First-principles data

Hg replacing Cd (Hg_Cd) in ordered Mg0.25Cd0.5Zn0.25O (space group C2/m) (1 in 8) was studied in DFT (r2SCAN), where its ΔE_sub equals 2.20 eV.
Bi replacing Te (Bi_Te) (next to 3 Mn and 1 Pd) in MnPdTe2 (space group R3m) (1 in 14) was studied in rev-vdW-DF2, where its mean density of states in a window of roughly ±0.4 eV centred on EF equals 0.531 states/eV per atom, its spin polarisation near the Fermi level equals 18.40 %, its total spin moment per cell equals 24.12 μ_B and its maximum local spin moment equals 3.600 μ_B.
Within DFT-PBEsol, the (010) facet of Ti2Ta4Nb (space group P-1) (12.2 Å film) is found to have a surface energy of 2.59 J m⁻².
Within DFT (r2SCAN), a neutral Co monovacancy (V_Co) (site 3 of 5) in FeCo14Ge (space group P4/mmm) (32-atom cell, from the pure elements) is found to have an E_f of 1.83 eV.
Within DFT (r2SCAN), the (11-20) surface of In3Te2 (space group R-3m) (6.5 Å film) is found to have a mean density of states in a window of roughly ±0.2 eV centred on EF of 0.274 states/eV per atom.
Within PBEsol+DMFT, CaCoC2O6 (space group R-3) is found to have a maximum long-time d-shell magnetic moment in the paramagnetic phase of 2.871 μ_B and a largest instantaneous d-shell magnetic moment of 2.894 μ_B.
Within DFT (r2SCAN), the (100) surface of YHOSe (space group P21/m) (20.6 Å film) is found to have an electron affinity of 2.84 eV.
NaSnF2Cl (space group P21/m) was studied in hybrid DFT (HSE06), where its calculated smallest direct gap equals 4.696 eV.
A neutral Ti vacancy (next to 12 Ti) in Ti7Al (space group Fm-3m) (32-atom cell, Al-rich) was studied in DFT-PBEsol, where its E_f equals 1.67 eV.
Within DFT-PBEsol, the (11-20) facet of Pt3Pd2Zn4 (space group P-3m1) (8.5 Å film) is found to have a mean density of states in a window of roughly ±0.2 eV centred on EF of 0.348 states/eV per atom.
The (110) facet of CoPt (space group I41/amd) (9.2 Å film) was studied in DFT-PBEsol, where its average distance from each atom to its closest neighbor equals 2.544 Å, its film thickness (nucleus to nucleus) equals 7.761 Å and its minimum nearest-neighbour distance equals 2.511 Å.
A slab model of the (110) surface of TaNbVW (about 11 Å thick, with Hf for the outermost Nb) was studied in hybrid DFT (HSE06), where its work function equals 4.69 eV.
A neutral Sc interstitial (Sc_i) in Fr2ScInCl6 (space group Fm-3m) (30-atom cell) was studied in SCAN+rVV10, where its total spin moment per cell equals 3 μ_B and its maximum local spin moment equals 0.997 μ_B.
Within DFT (r2SCAN), a neutral Al vacancy (site 2 of 2) in InAl3N4 (space group Amm2) (32-atom cell) is found to have a total spin moment per cell of 3 μ_B and a maximum local spin moment of 0.619 μ_B.
MgNi3PdAg4 (space group Imm2) was studied in SevenNet-l3i5 (machine-learned potential), where its aggregate shear-wave velocity VS equals 1.978 km s⁻¹ and its ΘD (elastic) equals 266.6 K.
Within vdW-DF-C09, the (100) facet of ordered Mg0.75Zn0.25O (space group Imm2) (3.5 Å film) is found to have an ionization energy of 5.16 eV.
Within DFT (r2SCAN), a neutral Ni monovacancy (V_Ni) (next to 2 Ni and 6 Sn) in Ni3Sn4 (space group R-3m) (28-atom cell) is found to have a mean density of states in a window of roughly ±0.4 eV centred on EF of 0.390 states/eV per atom.
The (001) facet of IrRh2 (space group I41/amd) (17.1 Å film) was studied in optB88-vdW (remark: doubtful: it includes the strain energy of another functional's geometry), where its surface energy equals 3.08 J m⁻².
Within rev-vdW-DF2, ordered SnSi0.5Ge0.5O3 (space group C2/m) is found to have a D_calc of 5.989 g/cm3, an average distance from each atom to its closest neighbor of 1.948 Å, a unit-cell parameter a of 11.47 Å, a unit-cell parameter b of 2.857 Å, a lattice parameter c of 7.345 Å and a β (conventional cell) of 90.86 °.
A slab model of the (001) surface of CaPdIn2 (about 8 Å thick, with Cd for the outermost In) was studied in vdW-DF-cx, where its work function equals 3.97 eV.
K2BaCd2Te4 (space group C2/m) was studied in hybrid DFT (HSE06), where its me* equals 0.22 m_e.
Within EAM (force field), Ni2CuAl5 (space group P2) is found to have a cell volume per atom of 14.9 Å³ per atom.
Hg replacing Cd (Hg_Cd) in černýite (CCdTS) (1 in 4) was studied in DFT (r2SCAN), where its ΔE_sub equals 1.14 eV.
A neutral N monovacancy (V_N) (next to 4 In) in ordered In1.5Al0.5NP (space group Amm2) (32-atom cell) was studied in DFT (r2SCAN), where its mean outward relaxation of the nearest neighbours around the defect equals -0.071 Å and its maximum host-atom displacement Δr_max equals 0.173 Å.